Computed values

We ran GGA-PBEsol on tetragonal CuCd₂GaSe₄ [I4̄] (biaxially strained by -3.6% in the (110) plane, cell otherwise fixed) and found that its lowest optical phonon at the zone centre (negative if imaginary) is 30.17 cm⁻¹.

When tetragonal GdAgTe₂ [P4̄2₁m] is calculated with HSE, the hole mass (harmonic mean over directions) is 0.420 m_e and the largest spin moment on one atom is 7.043 μB.

We ran DD-RSH-CAM on rhombohedral MgY₂Te₄ [R3̄m] and found that its computed band gap is 2.1 eV.

We ran HISS on monoclinic Mg₈SeSTe₆ [Pm] and found that its lowest optical phonon at the zone centre (negative if imaginary) is 44.32 cm⁻¹.

When rhombohedral BaPdAgGa [R3m] is calculated with HSE, the density of states within about 0.2 eV of the Fermi level is 0.512 states/eV per atom, the mean Fermi velocity is 6.199 10⁵ m/s, the shear modulus (Hill average) is 17.73 GPa, the Young's modulus (Hill average) is 47.41 GPa, the elastic constant C11 is 89.46 GPa and the elastic constant C12 is 47.42 GPa.

We ran PBEsol0 on monoclinic Rb₃BAs₂ [C2/c] (under 3 GPa) (remark: without LO-TO splitting) and found that its highest zone-center phonon is 1046 cm-1.

When Te2As2S [R-3m] (at 2 GPa) is calculated with GW (G0W0@HSE06), the computed smallest direct gap is 0.710 eV.

We ran HSE on tetragonal SrIrNiB₂ [I4̄m2] and found that its lowest optical phonon at the zone centre (negative if imaginary) is 104.9 cm⁻¹.

We ran HSE on Cs2MgH4 [I4/mmm] and found that its formation energy is -0.3 eV/atom.

When WP4 [C2/m] is calculated with PET-OMat-S (machine-learned potential), the formation energy is -0.2 eV/atom.

We ran HSE on rhombohedral Ba₄N₂HCl [R3̄m] and found that its formation energy is -1.0 eV/atom.

When orthorhombic MnPd₂PtO₆ [Cmmm] is calculated with GGA-PBEsol (remark: without LO-TO splitting), the highest zone-center phonon is 726 cm-1.

We ran r2SCAN+D3(BJ) on hexagonal GaTe [P63/mmc] (-2.4% uniaxial strain along [1-100]) and found that its mean transverse strain is 0.512 %.

When tetragonal AgLaCu [P4/nmm] (fixed MgLaCu cell) is calculated with r²SCAN, the resistivity from phonons at 300 K (in the basal plane) is 34.74 μΩ cm, the resistivity from phonons at 300 K (along c) is 91.79 μΩ cm, the electron-phonon coupling constant λ is 0.628 and the electrons' mean free path at 300 K is 3.354 nm.

When Y2AsSe [Pmmn] is calculated with DFT-LDA, the formation energy is -1.8 eV/atom.

We ran optB88-vdW on tetragonal LaTi₂Al₄ [I4/mmm] and found that its density of states within about 0.2 eV of the Fermi level is 1.100 states/eV per atom.